Calculated properties

Calculations on the (2-1-12) trigonal Hf6CN surface in P-31c, #163 with r2SCAN yield an E_surf of 2.13 J m⁻².